Simulation summary

AgZnGaSe3 (Cm, No. 8) | r2SCAN and r2SCAN+rVV10 | wavenumber of the highest-lying longitudinal polar phonon: 289 cm-1
CuBO2 (I-42d, No. 122), at a temperature of 300 K | r²SCAN | κ_L,a: 5.0 W/mK | lattice thermal conductivity along the b axis: 5.0 W/mK | lattice thermal conductivity along [001]: 5.6 W/mK
Cu2GaAlSe2S2 (C2, No. 5), at a temperature of 300 K | r²SCAN | lattice thermal conductivity along the a axis within a single 100 nm grain: 2.6 W/mK | lattice contribution to the thermal conductivity along b within one grain of size 100 nm: 2.4 W/mK | intragranular κ_lat along the c axis (grain size 100 nm): 2.8 W/mK
NaCoH2BP2O9 (P21/c) | r2SCAN+U and HSE06 | total (electronic + ionic) dielectric constant: 5.5
TeSe2 (P21), holes | HSE06 + spin-orbit coupling | Seebeck coefficient S at T = 600 K and doping concentration 1e+18 cm⁻³: 577 μV/K | Seebeck coefficient S at T = 600 K and doping concentration 1e+19 cm⁻³: 381 μV/K | Seebeck coefficient S at T = 600 K and doping concentration 1e+20 cm⁻³: 201 μV/K | Seebeck coefficient S at T = 600 K and doping concentration 1e+21 cm⁻³: 60 μV/K
YBiSe3 (R3m, No. 160) | r²SCAN | n_o: 3.271 | n (E ∥ c): 2.707
Sb2S3 (P2_1/c, No. 14) | r2SCAN+rVV10 | ΔH_f: -0.29 eV/atom; vs measured: Sb2S3 (amorphous, orange): formation enthalpy -151 kJ/mol
La3InCrS7 (P1), at 300 K | r²SCAN | κ_L,a: 0.84 W/mK | lattice thermal conductivity along the b axis: 0.62 W/mK | lattice thermal conductivity along [001]: 0.66 W/mK
high-temperature clinoenstatite (MgSiO3) (C2/c) | r²SCAN | √⟨u²⟩ per Cartesian component for Mg at 298 K: 0.074 Å | √⟨u²⟩ per Cartesian component for Si at 298 K: 0.062 Å | √⟨u²⟩ per Cartesian component for O at 298 K: 0.079 Å
BiCrSbO6 (P4_2nm, No. 102), at a temperature of 300 K | r2SCAN+U | phonon frequency at 50% of cumulative κ_lat (grain size 100 nm): 81 cm-1 | phonon frequency at 90% of cumulative κ_lat (grain size 100 nm): 221 cm-1
LiCa4B3N6 (Im-3m, No. 229) | r²SCAN | distance to the convex hull: 0.0 meV per atom | cohesive energy: 5.43 eV/atom | D_calc: 2.65 g cm⁻³; vs measured: density 2.626 g/cm³ (cubic, X-ray density)
BaCa2Ag2Sn2 (R-3m) | PBEsol + spin-orbit coupling | relative increase in electrical resistivity with temperature at 300 K: 0.35 % per K | ρ(77 K): 12 micro-ohm cm | 8 nm wire resistivity at 300 K along the best of three axes: 140 micro-ohm cm | current-weighted MFP at 300 K: 14 nm | transport relaxation time τ_tr (Drude model, 300 K): 32 fs | κ_el at 300 K from the Wiedemann–Franz relation: 12 W/mK